DFT results

crystal & system & functional & remark & result \\
\hline
Ge(111) with a monolayer of H (one on each outermost Ge atom) & etch step (*Ge)GeCl3 + HF(g) → *GeH + GeCl3F(g) (HF breaking the last Ge-Ge back bond), simulation cell of 1.25 nm² & r2SCAN+rVV10 & its k-points omit Γ, so the gap may be too wide & computed pre-reaction bandgap of the thin slab with surface states 1.49 eV; computed band gap of the thin slab at the transition state, including surface states 1.13 eV; computed HOMO–LUMO gap of the thin slab after the step (including surface states, any gaseous product removed) 1.49 eV \\
Si–Si bond cleavage by aqueous OH⁻ at the (111)-like SiH-Si corner site of the H-terminated Si10 cage cluster & associative pathway, 3 additional explicit waters, etchant concentration 1 mol/L & ωB97M-V/SMD//B3LYP-D4 & this method missed its lab check; no saddle was found, so a constrained structure stands in for it & electronic energy of TS2 (Si–Si bond cleavage) relative to separated reactants -45.6 kJ mol⁻¹ \\